DFT results

monoclinic HfO2, F–H defect pair (F(O)–H(i)), charge 0, at a 3-fold site of O, C1 symmetry, local vibrational mode: the highest of 3; r2SCAN; kinetic energy distribution (KED) fraction for the H atom in the defect: 0.97
4H-SiC (space group P63mc), interstitial Si, 4H polytype, charge -2, C1 symmetry, local vibrational mode: the 4th highest of 4 found about its light atoms, mostly of atoms other than the defect's Si, in a phonon gap; r2SCAN (remark: further local modes may be missing); mode KE fraction on one nearby C: 0.31; fractional contribution to the mode kinetic energy from a C neighbour 1.89 Å away from the Si of the defect: 0.18; fractional contribution to the mode kinetic energy from a C neighbour 1.82 Å away from the Si of the defect: 0.06; kinetic energy distribution (KED) fraction for the Si atom in the defect: 0.05; modal kinetic energy fraction (one Si at 2.36 Å from the defect Si): 0.04
A-La2O3, La-site Al (Al(La)), charge 0, C3 but nearly C3v symmetry, local vibrational mode: the highest of 3, 2-fold degenerate; r2SCAN; kinetic energy distribution (KED) fraction for the Al atom in the defect: 0.43; fractional contribution to the mode's kinetic energy from the larger contributor of 2 oxygen atoms 1.80 Å from the defect's aluminum: 0.18; fractional contribution to the kinetic energy of the mode from one oxygen atom located 1.79 Å from the defect aluminum: 0.17; KE(O)/KE(mode) for O at 1.80 Å from defect Al (lower ratio of 2 such atoms): 0.16
β-Si3N4 (space group P63/m), C–P defect pair (C(Si)–P(Si)), charge -1, C1 symmetry, local vibrational mode: the 3rd highest of 5, in a phonon gap; r2SCAN; fractional contribution to the kinetic energy of the mode from one nitrogen atom located 1.68 Å from the defect phosphorus: 0.18; fractional contribution to the kinetic energy of the mode from one nitrogen atom located 1.70 Å from the defect phosphorus: 0.17; kinetic energy distribution (KED) fraction for the P atom in the defect: 0.09; fractional contribution to the kinetic energy of the mode from one nitrogen atom located 1.69 Å from the defect phosphorus: 0.04; fractional contribution to the kinetic energy of the mode from one nitrogen atom located 1.54 Å from the defect phosphorus: 0.02; mode KE fraction on one nearby Si: 0.02
monoclinic Ga2O3, O interstitial (O(i)), charge 0, at a 3-fold site of O, C1 symmetry, local vibrational mode: the only one, mainly a stretch of O-O; r2SCAN; kinetic energy distribution (KED) fraction for the O atom in the defect: 0.52; squared amplitude of the normalized mass-weighted eigenvector on one O atom at a distance of 1.45 Å from the defect O: 0.48
zinc blende InP (space group F-43m), In-site B (B(In)), charge 0, Td symmetry, local vibrational mode: the highest of 2, 3-fold degenerate; r2SCAN; kinetic energy distribution (KED) fraction for the B atom in the defect: 0.85; squared amplitude of the normalized mass-weighted eigenvector on a P atom 2.10 Å from the defect B, largest of 4 such values: 0.04; 2nd highest kinetic energy distribution (KED) fraction among the 4 phosphorus atoms 2.10 Å from the defect's boron: 0.04; kinetic energy fraction of the mode localised on the 3rd largest contributor of the 4 P neighbours at 2.10 Å from the defect B: 0.04; fraction of the mode's kinetic energy on a P atom 2.10 Å from the defect's B atom (4th largest fraction among 4 such atoms): 0.04
sapphire (Al2O3), C–Y defect pair (C(Al)–Y(Al)), charge +1, C1 symmetry, local vibrational mode: the 3rd highest of 3, mostly of atoms other than the defect's C; r2SCAN; fractional contribution to the mode's kinetic energy from the larger contributor of 2 oxygen atoms 1.29 Å from the defect's carbon: 0.34; KE(O)/KE(mode) for O at 1.29 Å from defect C (lower ratio of 2 such atoms): 0.33; fractional contribution to the kinetic energy of the mode from one oxygen atom located 1.30 Å from the defect carbon: 0.33
wurtzite ZnO (space group P63mc), Li–H defect pair (Li(Zn)–H(i)), charge 0, C3v symmetry, local vibrational mode: the highest of 5, mainly a stretch of O-H; r2SCAN; kinetic energy distribution (KED) fraction for the H atom in the defect: 0.94; fractional contribution to the kinetic energy of the mode from one oxygen atom located 0.97 Å from the defect hydrogen: 0.06; polar angle θ of the displacement relative to c (defect H): 0 deg
wurtzite AlN (space group P63mc), B–H defect pair (B(Al)–H(i)), charge -1, Cs symmetry, local vibrational mode: the 4th highest of 5, in a phonon gap; r2SCAN; kinetic energy distribution (KED) fraction for the B atom in the defect: 0.20; kinetic energy distribution (KED) fraction for the most strongly contributing of 3 N atoms located 1.64 Å from the defect B: 0.15; modal KE fraction (nearby Al, maximum of 3 values): 0.07; proportion of the vibrational mode's kinetic energy carried by an N neighbour 1.64 Å away from the B of the defect (2nd greatest share of 3 such neighbours): 0.04; fractional contribution to the kinetic energy of the mode from one aluminum atom located 1.83 Å from the defect hydrogen: 0.03; fractional contribution to the kinetic energy of the mode from one aluminum atom located 1.84 Å from the defect hydrogen: 0.03
wurtzite GaN, N–N defect pair (N(i)–N(i)), charge +2, Cs symmetry, local vibrational mode: the 8th highest of 8 found about its light atoms, in a phonon gap; r2SCAN (remark: the defect has a further local mode, which wasn't calculated); kinetic energy distribution (KED) fraction for one of the two N atoms in the defect: 0.23; E_kin(atom)/E_kin(mode) for the other of the two N atoms in the defect: 0.15; squared amplitude of the normalized mass-weighted eigenvector on a nearby Ga atom (larger value of 2 such atoms): 0.07; mode kinetic energy fraction on the smaller contributor of 2 nearby Ga atoms: 0.07; squared amplitude of the normalized mass-weighted eigenvector on one N atom at a distance of 1.36 Å from the defect N: 0.03; squared amplitude of the normalized mass-weighted eigenvector on one N atom at a distance of 1.34 Å from the defect N: 0.02
InGaZnO4 (space group P2/m), Si on Ga's site next to a vacancy of Ga, Ga and Zn ordered in rows, charge -2, C1 symmetry, local vibrational mode: the 3rd highest of 4, mostly of atoms other than the defect's Si; r2SCAN; fractional contribution to the kinetic energy of the mode from one oxygen atom located 1.67 Å from the defect silicon: 0.41; fractional contribution to the kinetic energy of the mode from one oxygen atom located 1.68 Å from the defect silicon: 0.32; fractional contribution to the kinetic energy of the mode from one oxygen atom located 1.65 Å from the defect silicon: 0.10; fractional contribution to the kinetic energy of the mode from one oxygen atom located 1.61 Å from the defect silicon: 0.08; kinetic energy distribution (KED) fraction for the Si atom in the defect: 0.07
m-ZrO2, Cl–H defect pair (Cl(O)–H(i)), charge +2, at a 3-fold site of O, C1 symmetry, local vibrational mode: the highest of 2, mainly a stretch of O-H; r2SCAN; kinetic energy distribution (KED) fraction for the H atom in the defect: 0.94; fractional contribution to the kinetic energy of the mode from one oxygen atom located 0.97 Å from the defect hydrogen: 0.06
diamond cubic Si (space group Fd-3m), C on Si's site next to interstitial O, charge 0, Cs symmetry, local vibrational mode: the 2nd highest of 5; r2SCAN; kinetic energy distribution (KED) fraction for the C atom in the defect: 0.71; fractional contribution to the mode kinetic energy from a Si neighbour 1.61 Å away from the O of the defect: 0.15; fractional contribution to the mode kinetic energy from a Si neighbour 1.97 Å away from the C of the defect: 0.05; fractional contribution to the mode kinetic energy from a Si neighbour 1.63 Å away from the O of the defect: 0.05; angle between ⟨110⟩ and the displacement of the defect C atom: 1 deg
diamond-cubic Ge (space group Fd-3m), substitutional N atom (N(Ge)), at the measured lattice, charge -1, C3v symmetry, local vibrational mode: the only one, 2-fold degenerate; r2SCAN (remark: may depend on the cell's size and k-points); kinetic energy distribution (KED) fraction for the N atom in the defect: 0.92; squared amplitude of the normalized mass-weighted eigenvector on a Ge atom 1.95 Å from the defect N, largest of 3 such values: 0.03; 2nd highest kinetic energy distribution (KED) fraction among the 3 germanium atoms 1.95 Å from the defect's nitrogen: 0.03; kinetic energy fraction of the mode localised on the 3rd largest contributor of the 3 Ge neighbours at 1.95 Å from the defect N: 0.03
diamond (C), C–C defect pair (C(i)–C(i)), charge +1, C2h symmetry, local vibrational mode: the 4th highest of 5 found about its light atoms; r2SCAN (remark: the defect has a further local mode, which wasn't calculated); maximum single-atom fractional contribution to the kinetic energy of the mode among the 4 carbon atoms 1.33 Å from the defect's carbon atom: 0.19; 2nd largest fractional contribution to the kinetic energy of the mode among the 4 carbon atoms 1.33 Å from the defect's carbon atom: 0.19; weight in the mode's kinetic energy distribution (KED) of a single C at 1.33 Å from the defect C, 3rd highest of 4 such atoms: 0.19; fraction of the mode's kinetic energy on one C atom 1.33 Å from the defect C (4th largest among 4 such atoms): 0.19; kinetic energy distribution (KED) fraction for one of the two C atoms in the defect: 0.09; E_kin(atom)/E_kin(mode) for the other of the two C atoms in the defect: 0.09
rock salt MgO, N–H defect pair (N(O)–H(i)), charge 0, C3v symmetry, local vibrational mode: the highest of 2, mainly a stretch of N-H; r2SCAN; kinetic energy distribution (KED) fraction for the H atom in the defect: 0.93; kinetic energy distribution (KED) fraction for the N atom in the defect: 0.07; angle between ⟨111⟩ and the displacement of the defect H atom: 0 deg